an O vacancy with 2 N in place of 2 O beside it near the interface of amorphous SiO2 on amorphous InGaZnO4 (model 2), 0.4 Å into the amorphous SiO2 from interface 1 by TASK (remark: one site in one model; one charge is only metastable; includes a wider rearrangement of the stack; the same calculation in HSE06 missed its lab check) => (0/-1) charge transition level above the a-InGaZnO4 VBM 3.92 eV, (0/-2) charge transition level above the a-InGaZnO4 VBM 2.87 eV
ZnO, S–S defect pair (S_{O}–S_{O}), charge +2, atom: S with 1 S at 2.16 Å and 4 Zn at 2.33 to 2.74 Å, part of the defect by DFT (r2SCAN) => ground-state Bader charge of S -0.55 e
gaseous Si(OMe)2(OiPr), name: isopropoxodimethoxosilicon by ωB97M-V//ωB97X-D3(BJ) => Si 3p character of the excess-electron orbital in the relaxed anion 39 %, Si 3s character of the excess-electron orbital in the relaxed anion 30 %, O 2p character of the excess-electron orbital in the relaxed anion 20 %, C 2p character of the excess-electron orbital in the relaxed anion 5 %, r.m.s. radius of the attached electron's orbital in the geometry-optimised anion 1.8 Å
gaseous Nb(OEt)2, name: diethoxoniobium by ωB97M-V//ωB97X-D3(BJ) => Nb 5s character of the excess-electron orbital in the relaxed anion 71 %, Nb 4d character of the excess-electron orbital in the relaxed anion 24 %, r.m.s. radius of the attached electron's orbital in the geometry-optimised anion 2.6 Å
Ru/Cu(2 ML)/Co(0001) (single adatom, pseudomorphic film) by RPBE (remark: the added element's arrangement is assumed) => shortest adatom–Cu bond length at the global-minimum site 2.41 Å, adatom height at the lowest-energy site, relative to the outermost atom of the clean surface 1.87 Å, net Bader charge at the lowest-energy adsorption site 0.00 e, magnitude of the Hirshfeld atomic spin population N↑ − N↓ of the adatom at the minimum-energy site 2.10 μB
quartz (SiO2) (P3_221), Al–B defect pair (Al_{Si}–B_{Si}), charge -1, spin 1/2, about C1 symmetry, nucleus: O with 1 B at 1.44 Å and 1 Si at 1.59 Å, 2.35 Å from the atom with the most spin by hybrid DFT (HSE06) (remark: HSE06, which gave the structure, may spread the hole too far) => principal component of A(¹⁷O) with the smallest absolute value 6.28 MHz, ¹⁷O A-tensor eigenvalue of intermediate magnitude 6.82 MHz, principal component of A(¹⁷O) with the largest absolute value -21.1 MHz, core-polarisation term of the isotropic ¹⁷O HFCC 7.44 MHz
intermediate of the gas-phase silylation Ir(C2H4)2Cp + SiH4 → Ir(C2H4)2(SiH3) + CpH, S = 0, its only reacting bonds being the original Ir–C and the newly formed Ir–Si by r2SCAN-D4//ωB97X-D3(BJ) (remark: not checked against measurements) => ΔH(298 K) relative to separated reactants 25.2 kJ mol⁻¹
monoclinic ZrO2 (P2_1/c), substitutional Ni impurity at the Zr site (Ni_{Zr}) by r2SCAN with HSE06 band edges (remark: a further charge may be stable; this method missed its lab check) => upper limit of the stable charge-state range 2 e, lowest charge state that is stable -3 e
amorphous In-Ga-Zn-O (In:Ga:Zn = 4:2:3), Ga atom (bonded to 4 O; 2.82 Å from the defect) at interstitial H (charge -1; as a hydroxyl; nearest metals Zn at 2.4 Å, Zn at 2.4 Å, Ga at 2.5 Å, Zn at 2.6 Å and Ga at 2.8 Å) by LAK on r2SCAN geometries (remark: such values missed their lab check; a learned potential made the glass; it may ionize in a larger cell; metals trap two of the electrons, and in HSE06 such forms are almost never as stable as charge +1) => ⁷¹Ga QCC (C_Q) -17.7 MHz
body-centered tetragonal In by DFT (r2SCAN) => unit cell dimension a 3.232 Å, c lattice constant 5.033 Å [observed: a = 3.25, c = 4.95 Å (A6, body-centred tetragonal cell)]
α-AlF3(01-12) with one extra AlF3 formula unit, reaction Al(PMe3)* + 3 F* → AlF3(PMe3)(g) at the added Al atom (originally bonded to 5 F), 1.92 nm² surface cell by rev-vdW-DF2//r2SCAN+rVV10 (remark: not checked against measurements; a state may be metastable) => desorption energy of the volatile etch product 2.26 eV
second transition state in the aqueous cleavage of the Ge-Ge bond of GeH3-GeH3 (a cluster model of germanium) by OH⁻, 3 further explicit waters, etchant at 1 mol/L, direct path with no adduct; at this point: H transfer by B3LYP-D4/C-PCM => interatomic distance r(Ge-Ge) for the bond to the departing group 4.143 Å, imaginary frequency magnitude 1300 1/cm
CH3Cl adsorbed on Si-terminated ZrSi2(021) (axes c < a < b) by optB88-vdW//rev-vdW-DF2 (remark: the same calculation in rev-vdW-DF2 missed its lab check on binding energies) => harmonic Gibbs free energy of adsorption at 10 Pa and 200 °C 0.62 eV, harmonic Gibbs free energy of adsorption at 10 Pa and 300 °C 0.84 eV, harmonic Gibbs free energy of adsorption at 10 Pa and 400 °C 1.06 eV
antiparallel-stacked PtSe2 bilayer (interlayer sliding, AbC AcB → AbC BaC), ε_biaxial = -2%, registry given bottom first, anions in caps by DFT (LDA) (remark: not checked against measurements; the LDA lacks long-range dispersion) => interlayer binding energy Eb 15.74 meV/Å²
gas-phase dissociation InEtCl⁻ → InCl + C2H5⁻ by ωB97M-V//ωB97X-D3(BJ) (remark: not checked against measurements) => dissociation energy D_0 2.74 eV
Hf,C-codoped wurtzite Al0.75Sc0.25N with 2.08% of the cation sites occupied by Hf and 2.08% of the anion sites by C, unstressed single-domain crystal, disorder represented by a single Al35Sc12HfCN47 quasirandom cell by hybrid DFT (HSE06) (remark: the same calculation in r2SCAN+rVV10 missed its lab check) => piezoelectric modulus d33 17.6 pm/V, piezoelectric modulus d31 -6.3 pm/V, piezoelectric modulus d15 -2.3 pm/V, substrate-clamped piezoelectric response d33,f along c 10.52 pm/V
clean RuAl(110) slab, N atom (in C4H12N2Si; bonded to 2 C and Si) of reacted SiH2(NMe2)2 (split into C4H12N2Si (on Al and Ru) and 2 × H (on Ru)), surface concentration Γ = 1.00 nm⁻² by r2SCAN ΔSCF on r2SCAN+rVV10 geometries (remark: not checked against measurements; other products may be lower) => core-level N 1s binding-energy shift (relative to N bonded to 2 C and Si in gaseous SiH2(NMe2)2, after adding the adsorbate-free surface's work function) -1.03 eV, initial-state part of the N 1s shift (relative to N bonded to 2 C and Si in gaseous SiH2(NMe2)2, after adding the adsorbate-free surface's work function) 1.19 eV, final-state (screening) part of the N 1s shift (relative to N bonded to 2 C and Si in gaseous SiH2(NMe2)2, after adding the adsorbate-free surface's work function) -2.22 eV
a-InGaZnO4, O atom (bonded to 2 Ga and 1 Zn; to 1 In, 2 Ga and 2 Zn without the defect; 2.43 Å from the defect) at an O vacancy (charge 0; the missing O was bonded to 1 In and 3 Ga; nearest metals Ga at 1.8 Å, Ga at 2.3 Å, Ga at 2.3 Å, In at 2.4 Å and Ga at 3.6 Å) by LAK on r2SCAN geometries (remark: such values missed their lab check; a learned potential made the glass; it may ionize in a larger cell) => ¹⁷O quadrupole coupling C_Q (eQV_zz/h) 3.74 MHz
gas-phase ion-pair formation e⁻ + Zn(NHtBu)2 → Zn(NHtBu)⁻ + NHtBu⁺ (rearranged) + e⁻ by r2SCAN-D4//ωB97X-D3(BJ) (remark: not checked against measurements) => minimum energy thermochemically required for the reaction at 0 K 7.02 eV
reaction MoH((CH3)3CN)2Cl* → Mo((CH3)3CN)2Cl* + H* on Mo(110) by r2SCAN+rVV10//rev-vdW-DF2 (remark: the same calculation in rev-vdW-DF2 missed its lab check; a ligand is bound by another atom than usual) => forward activation barrier from the adsorbed reactant 0.54 eV
gaseous Fe(dmbd), name: (2,3-dimethylbutadiene)iron by binary-encounter-Bethe (BEB) theory on Hartree-Fock orbitals with an ωB97M-V threshold (remark: not checked against measurements; its ionization threshold is unsure; Hartree-Fock's electronic state may differ from DFT's) => total electron-impact ionization cross section at 50 eV 17.2 Å², total electron-impact ionization cross section at 70 eV 18.1 Å², total electron-impact ionization cross section at 100 eV 17.6 Å², total electron-impact ionization cross section at 200 eV 14.2 Å², total electron-impact ionization cross section at 500 eV 8.50 Å², total electron-impact ionization cross section at 1000 eV 5.22 Å²
wurtzite Al0.75Sc0.25N with Ca on 2.08% of the cation sites and Zr on 2.08% of the cation sites, stress-free, one quasi-random Al34Sc12ZrCaN48 cell by hybrid DFT (HSE06) (remark: the same calculation in r2SCAN+rVV10 missed its lab check) => ε∞ perpendicular to c 4.69, ε∞,∥ 4.87
the reaction C2H4* → 2 CH2* on Ir(111) by harmonic transition-state theory on r2SCAN+rVV10//rev-vdW-DF2 (remark: the same calculation in rev-vdW-DF2 missed its lab check on barriers) => log10(kf/s⁻¹) at 200 °C -1.7, log10(kf/s⁻¹) at 300 °C 0.9, log10(kf/s⁻¹) at 400 °C 2.8, log10 of the reverse rate constant in s⁻¹ at 300 °C, per site at unit coverages 2.2, reactive sticking coefficient at 300 °C (log10) -2.3
NEt3 adsorbed on bare β-Mo2N(001), molecular adsorption, coverage 0.69 nm⁻² by r2SCAN+rVV10 (remark: this method missed its lab check; the surface is metastable, as it has a lower form) => E_slab+ads − E_slab − E_ads,free -1.53 eV